First-principles data

Crystal; Space group; Case; Functional; Remark; Result
wadsleyite (magnesium orthosilicate); -; at a temperature of 600 K; r²SCAN; -; "lattice thermal conductivity (a) 11 W/(m K); lattice thermal conductivity (b) 9.2 W/(m K); lattice thermal conductivity (c) 8.3 W/(m K)"
Ba2Co2PaO6; R-3m; -; r2SCAN+U; "has imaginary modes; without LO-TO splitting"; highest zone-center phonon 751 cm-1
MnO₂ (manganese dioxide); #84; at a temperature of 600 K; r2SCAN+U; -; "median speed (heat carriers along the best direction) 3.8 km/s; median lifetime (heat carriers along the best direction) 6.3 ps"
spinel zinc aluminum selenide; -; at a temperature of 600 K; r²SCAN; -; "frequency below which heat is carried (50%) 51 cm-1; frequency below which heat is carried (90%) 126 cm-1"
SmRu2; P63/mmc; -; r²SCAN; -; "mean on site force constant (Sm) 117 N/m; mean on site force constant (Ru) 119 N/m"
Mg₂TaN₃; #15; -; r²SCAN; -; formation energy -1.32 eV/atom
Co(SCN)₂ (cobalt thiocyanate); #12; -; r2SCAN+rVV10 and PBEsol+U; -; "electronic permittivity 6.04; ionic permittivity 0.82; refractive index 2.46; birefringence 1.026; reflectance below the gap 0.178; electronic polarisability 15.7 Å³ per formula unit"
Ca₂ZnAsN; #11; at a temperature of 300 K; r²SCAN; -; "frequency below which heat is carried (50%) 50 cm-1; frequency below which heat is carried (90%) 151 cm-1"
MgTiRhAl; #216; mobile holes (h⁺); HSE06 + SOC; -; "Seebeck coefficient at 900 K (doping 1e+18 per cm³) 396 μV/K; Seebeck coefficient at 900 K (doping 1e+19 per cm³) 660 μV/K; Seebeck coefficient at 900 K (doping 1e+20 per cm³) 477 μV/K; Seebeck coefficient at 900 K (doping 1e+21 per cm³) 280 μV/K"
Na₆ZnS₄; #186; -; r²SCAN; signs depend on the cell's orientation; "electrons' part of the Pockels coefficient (r33) -1.52 pm/V; electrons' part of the Pockels coefficient (r13) 0.34 pm/V; electrons' part of the Pockels coefficient (r51) 0.33 pm/V"
Ba₂InAsS₅; #36; -; HSE06 + SOC; -; undoped Seebeck coefficient with scattering by density of states (900 K) -384 μV/K
Ba₄YSbO₈; #65; mobile holes (h⁺); r2SCAN + SOC; The holes are so heavy that they may hop rather than move in bands, which the calculation assumes; "Seebeck coefficient at 600 K (doping 1e+18 per cm³) 760 μV/K; Seebeck coefficient at 600 K (doping 1e+19 per cm³) 562 μV/K; Seebeck coefficient at 600 K (doping 1e+20 per cm³) 363 μV/K; Seebeck coefficient at 600 K (doping 1e+21 per cm³) 165 μV/K"
ZrGeO₄ (zirconium germanate); #141; -; r²SCAN; -; "percent change of axes for 1 percent of volume (a) 0.40; percent change of axes for 1 percent of volume (c) 0.21"
HoCoC₂; #38; -; r²SCAN; -; resistivity at 300 K 55.0 μΩ cm
Ba₂CuSi₂O₇; #113; Si 2p3/2 core level; HSE; -; binding energy from the valence band top 98.39 eV
RbMnAs; P4/nmm; -; r2SCAN+rVV10; -; isochoric specific heat at 298 K 0.335 J/(g K)
MgGeN₂ (magnesium germanium nitride); #122; at a temperature of 300 K; r²SCAN; -; "frequency below which heat is carried (50%) 96 cm-1; frequency below which heat is carried (90%) 241 cm-1"
C₄H₇InO₅; #63; mobile holes (h⁺); r2SCAN + SOC; -; "Seebeck coefficient at 900 K (doping 1e+18 per cm³) 784 μV/K; Seebeck coefficient at 900 K (doping 1e+19 per cm³) 585 μV/K; Seebeck coefficient at 900 K (doping 1e+20 per cm³) 387 μV/K; Seebeck coefficient at 900 K (doping 1e+21 per cm³) 189 μV/K"
Ba₂LaFeO₆; #225; -; r2SCAN+U and HSE06; -; "electronic permittivity 5.99; ionic permittivity 22.8; refractive index 2.45; birefringence 0.000; reflectance below the gap 0.176; electronic polarisability 22.1 Å³ per formula unit"
LiBa₂Si₃; #70; -; r2SCAN + SOC; The undoped crystal's own electrons and holes change the coefficient by 10 μV/K or more up to 10¹⁹ per cm³ at 300 K, up to 10²⁰ at 600 K and up to 10²¹ at 900 K, and the second set's often at heavier doping and lower temperature too. Those values, of which some even have their sign reversed, hang on the gap, and on giving electrons and holes the same relaxation time. r2SCAN usually makes a gap too narrow. HSE06 gives these bands a gap of 0.35 eV; "undoped conductivity over relaxation time (300 K) 0.051 ×10¹⁸ per Ω m s; undoped conductivity over relaxation time (600 K) 1.1 ×10¹⁸ per Ω m s; undoped conductivity over relaxation time (900 K) 3.3 ×10¹⁸ per Ω m s"
CsNbB₂O₆; #31; -; r²SCAN; -; "nearest neighbours (B–O) 1.35 Å; nearest neighbours (Nb–O) 1.79 Å; nearest neighbours (Cs–O) 3.12 Å"
Na₂BaCoV₂O₈; #147; -; r2SCAN+U; -; "highest phonon frequency 950 cm-1; highest longitudinal phonon frequency at gamma 943 cm-1; mean phonon frequency 342 cm-1; Debye temperature of the mean phonon frequency 657 K; widest phonon gap 349 cm-1; zero point energy 63.7 meV/atom"
Pb2Cu(BO3)2; P21/c; at 300 K; r²SCAN; -; "frequency below which heat is carried in 100 nm grains (50%) 39 cm-1; frequency below which heat is carried in 100 nm grains (90%) 243 cm-1"
Na₂BO₂(OH); #62; -; r²SCAN; -; highest polar longitudinal frequency 2696 cm-1